| crystal | case | functional | remark | result |
|---|---|---|---|---|
| a-HfO$_{2}$ on a-SiO$_{2}$ | Hf atom (bonded to 6 O at 2.01 to 2.81 Å; 2.0 Å from the defect's centre; 4.8 Å into the amorphous HfO2 from the interface) at an O vacancy (charge 0; 5.5 Å into the amorphous HfO2 from the interface) in a stack | HSE06 ΔSCF | atoms' shifts narrowly missed their lab check; one small model of the interface; the frozen core made Hf's shifts 21% too large in test molecules | Hf 4f core-electron binding energy shift (ΔCEBE), zeroed at the interior average of the amorphous HfO$_{2}$ film without the defect -1.23 eV |
| monoclinic HfO$_{2}$ | $\mathrm{Br_{O}}$, charge +3, on the O site with 3 Hf at 2.04 to 2.14 Å, atom: Hf with 6 O at 1.99 to 2.30 Å and 1 Br at 2.55 Å, 2.4 Å from the defect | r2SCAN ΔSCF | such values missed their lab check, which had only other elements; the frozen core may make Hf's shifts 10 to 20% too large | Hf 4f core-level binding energy shift from the defect-free crystal 0.80 eV; initial-state component of the hafnium 4f XPS chemical shift, referenced to the defect-free host 0.89 eV; final-state term of the Hf 4f CLS (referenced to the defect-free bulk) -0.09 eV |